PBEsol on HSE06 geometries predicts that C on O's site next to Hf on Zr's site in monoclinic ZrO2 (space group P21/c) (charge +1, spin 1/2, on the O site with 3 Zr at a mean 2.09 Å, about C1 symmetry, nucleus: Zr with 7 O at 2.07 to 2.25 Å, 3.06 Å from the atom with the most spin) has a quadrupolar coupling constant of ⁹¹Zr of -36.1 MHz and a site spin magnetisation (Voronoi-cell integration) of 0.015 electrons.